## Y4AuGa3 intermetallic (space group Pmm2, no. 25)
r²SCAN results
400–700 nm absorption cross section per volume of a sphere in water in the small-particle limit: 24 μm²/μm³
700–1350 nm absorption cross section per volume of a sphere in water in the small-particle limit: 7.1 μm²/μm³

## lanthanum magnesium rhodium arsenide La2MgRh3As4 (space group P-4m2, no. 115)
r²SCAN results
400–700 nm absorption cross section per volume of a sphere in water in the small-particle limit: 16 μm²/μm³
700–1350 nm absorption cross section per volume of a sphere in water in the small-particle limit: 8.9 μm²/μm³